When CsRb2TlAt4 [Pmm2] is calculated with hybrid DFT (HSE06), the theoretical direct gap E_g^dir is 3.20 eV.

We ran DFT (r2SCAN) on Tc2O3 [R-3c, no. 167] (nonmagnetic calculation) and found that its volume is 10.2 A^3/atom.

When TiV2O6 [Pbcn, no. 60] is calculated with r²SCAN+U (remark: the magnetic order is undecided), the maximum local magnetic moment is 0.79 Bohr magnetons, the net magnetization is 0.26 T and the energy of the lowest non-ferromagnetic order relative to the ferromagnetic state is 1 meV per magnetic atom.

We ran hybrid DFT (HSE06) on CuGa2AsSe2 [I-4m2, no. 119] and found that its theoretical direct gap E_g^dir is 0.89 eV.

We ran DFT (r2SCAN) on Zr2TiBe3Si3 [P-62m, no. 189] and found that its B_0 is 141 GPa.

When MnRhB [P-62m] is calculated with DFT (r2SCAN), the formation energy from the elements is -0.38 eV/atom.

When the (20-21) surface plane of Ti3Mn3Ge2Si [P-62m, no. 189] is calculated with DFT (r2SCAN), the WF is 4.22 eV.

When the (111) surface plane of L21 Co2FeGe is calculated with DFT (r2SCAN), the γ_surf is 2.36 J m-2.